{"compound": "P21/c Co2Al9(101)/Pmn21 Cu2MgSiSe4(110)", "method": "r2SCAN+rVV10", "remark": "this method failed a lab check: work of separation", "work of separation [J/m²]": 0.93}
{"compound": "P63/mmc Hf(10-10)/I41md NbP(001)", "method": "r2SCAN+rVV10", "remark": "the work of separation and contact potential missed their lab checks", "work of separation [J/m²]": 3.86, "contact potential [eV]": -0.52}
{"compound": "Bi(0001) on a LiTaO3(11−20) substrate", "method": "r2SCAN+rVV10", "remark": "this method failed a lab check: a work of adhesion's change between two substrates", "work of separation [J/m²]": 0.26, "work of adhesion (at most twice the metal's surface energy) [J/m²]": 0.26, "contact angle [degrees]": 100}
{"compound": "P63/mmc Os(0001) on R-3m LaSb5O12(10-14)", "method": "r2SCAN+rVV10", "remark": "this method failed a lab check: work of separation", "work of separation [J/m²]": 2.02}
{"compound": "P21/m TaSe3(001)/I-42d SiO2(100)", "method": "r2SCAN+rVV10", "remark": "this method failed a lab check: work of separation", "work of separation [J/m²]": 0.19}
{"compound": "P-4m2 AlInP2(100) [zincblende (110)]/Fdd2 Au2O3(110)", "method": "r2SCAN+rVV10", "work of separation [J/m²]": 3.30, "interface dipole [eV]": -1.71}
{"compound": "R-3c Al2O3(01-12)/P3121 AlAsO4(01-12)", "method": "r2SCAN+rVV10", "work of separation [J/m²]": 1.76, "interface dipole [eV]": -0.55}
{"compound": "I41md NbAs(001)/Aea2 Si2CN4(100)", "method": "r2SCAN+rVV10", "remark": "this method failed a lab check: work of separation", "work of separation [J/m²]": 1.08}
{"compound": "P-4m2 AlGaAs2(100) [zincblende (110)] on Fdd2 Au2O3(110)", "method": "r2SCAN+rVV10", "work of separation [J/m²]": 3.20, "interface dipole [eV]": -1.51}
{"compound": "Zn(0001) on a Mo2C(101) substrate", "method": "r2SCAN+rVV10", "work of separation [J/m²]": 2.41, "work of adhesion (at most twice the metal's surface energy) [J/m²]": 1.15, "contact angle [degrees]": 0}
{"compound": "Pmmn RuB2(001)/I41md NbAs(001)", "method": "r2SCAN+rVV10", "remark": "the work of separation and contact potential missed their lab checks", "work of separation [J/m²]": 2.52, "contact potential [eV]": -0.74}
{"compound": "Fm-3m LaBi(100)/I41md NbP(001)", "method": "r2SCAN+rVV10", "remark": "the work of separation and contact potential missed their lab checks", "work of separation [J/m²]": 1.27, "contact potential [eV]": -0.76}
{"compound": "R-3 Ba2BiSbO6(01-12)/Pm-3m SrTiO3(100)", "method": "r2SCAN+rVV10", "work of separation [J/m²]": 1.48, "interface dipole [eV]": -0.58}
{"compound": "P63/mmc CuS(0001) on Fddd TiGe2(010)", "method": "r2SCAN+rVV10", "work of separation [J/m²]": 1.04, "shortest distance across [Å]": 2.41, "contact potential [eV]": 1.02}
{"compound": "Ia-3d Y3Al5O12(110) on R-3m CuAlO2(01-12)", "method": "r2SCAN+rVV10", "work of separation [J/m²]": 1.31, "interface dipole [eV]": -0.59}
{"compound": "Pnma SrHfO3(001)/P-4m2 HgCdTe2(100) [zincblende (110)]", "method": "r2SCAN+rVV10", "work of separation [J/m²]": 0.49}
{"compound": "P-43m Cu3VS4(110)/Cmc21 Si2N2O(110)", "method": "r2SCAN+rVV10", "work of separation [J/m²]": 0.86, "interface dipole [eV]": 0.56}
{"compound": "I4/mmm La2BiO2(103)/I41md TaP(001)", "method": "r2SCAN+rVV10", "remark": "the work of separation and contact potential missed their lab checks", "work of separation [J/m²]": 0.86, "contact potential [eV]": -0.82}
{"compound": "I41md TaP(001)/R-3c Ga2O3(01-12)", "method": "r2SCAN+rVV10", "remark": "this method failed a lab check: work of separation", "work of separation [J/m²]": 1.95}
{"compound": "Fm-3m ZrO2(111)/6H SiC(0001)B", "method": "r2SCAN+rVV10", "work of separation [J/m²]": 1.28, "shortest distance across [Å]": 1.68, "interface dipole [eV]": -1.84}
{"compound": "Pbcn Mo2C(010)/Pmc21 ScAlN2(010) [wurtzite (10-10)]", "method": "r2SCAN+rVV10", "remark": "this method failed a lab check: work of separation", "work of separation [J/m²]": 2.70}
{"compound": "Pm-3m RuAl(110)/R3m NiS(11-20)", "method": "r2SCAN+rVV10", "work of separation [J/m²]": 2.70, "shortest distance across [Å]": 2.25, "contact potential [eV]": -0.72}
{"compound": "Fm-3m RbI(110) on Pn-3m SiC2N4(110)", "method": "r2SCAN+rVV10", "work of separation [J/m²]": 0.13, "shortest distance across [Å]": 3.12, "interface dipole [eV]": 0.08}
{"compound": "R3c BiAlO3(11-20) on P2/c YTaO4(001)", "method": "r2SCAN+rVV10", "work of separation [J/m²]": 1.59, "interface dipole [eV]": -2.14}